## CuAl₃ (#12), (010) facet, 8.4 Å thin film
r²SCAN results
E_vac − EF: 4.1 eV

## V₂CO (#166)
SevenNet-l3i5 (machine-learned potential) results
remark: without LO-TO splitting
ω_max(Γ): 702 cm-1

## α-HAlO₂, (110) facet, 5.5 Å thin film
PBE+D4 results
remark: doubtful: it includes the strain energy of another functional's geometry
surface energy per unit area: 1.4 J/m^2
lab value: HAlO2 (boehmite, Cmcm): mean surface energy = 0.5 J/m²

## Hf3Rh3SiGe2 (P-6)
GGA-PBEsol results
remark: doubtful: the cell and its end members may not have kept one structure
excess enthalpy over a mechanical mixture of P6̄2m HfRhGe and P6̄2m HfRhSi: 0.663 meV per atom

## In6AlP5As2 (R3m)
GFN1-xTB (tight binding) results
bulk elastic modulus: 63 GPa

## Hf2Ti6C5 (R-3m)
r²SCAN results
average DOS within approximately ±0.4 eV of the Fermi level: 0.459 states/eV per atom
excess enthalpy over a mechanical mixture of R3̄m Hf₈C₅ and R3̄m Ti₈C₅: 20.01 meV per atom

## CdHgZn₃S₅ (#160), (112̄0) facet, 7.8 Å thin film
GGA-PBEsol results
⟨dNN⟩: 2.314 Å
separation of the film's two opposite outermost atomic planes: 6.764 Å
shortest interatomic distance d_min: 2.239 Å

## SnGeSSe₃ (#6), freestanding sheet, 1L
HSE results
remark: doubtful
ionization potential (IP): 6.3 eV

## TaZrCu (#107), neutral Zr-on-Cu antisite defect, pure-element reservoirs, 27-atom supercell
GGA-PBEsol results
energy of formation: 1.4 eV

## B₅P₃As₂ (#44), S substituting for P (site 2 of 2), 1/9 substitution
WC results
remark: doubtful: it includes the strain energy of another functional's geometry
substitution energy E_sub: 1.5 eV

## Co₂Al₅ (#12), (100) facet, 4.2 Å thin film
optB88-vdW results
E_vac − EF: 4.6 eV

## Al₄N₃P (#38), neutral N vacancy defect (site 1 of 2), calculated in a cell of 32 atoms
LDA results
average DOS within approximately ±0.4 eV of the Fermi level: 0.126 states/eV per atom

## beta-tin-type InSb (I-4m2), (100) surface, 9.0 Å film
revPBE results
remark: doubtful
Fermi-level density of states: 0.429 states/eV per atom

## HfS₃ (hafnium trisulfide) (#11), freestanding sheet, 1L
r2SCAN+D3(BJ) results
electron affinity: 4.7 eV

## Hf₃Zr₃CN₅ (#10), neutral Zr vacancy defect (next to 6 N), calculated in a cell of 24 atoms
GGA-PBEsol results
average nearest-neighbor outward relaxation at the defect site: 0.075 Å
maximum host-atom displacement: 0.081 Å

## monoclinic AlGaO₃
revPBE results
remark: doubtful: it includes the strain energy of another functional's geometry
formation enthalpy: -2.2 eV/atom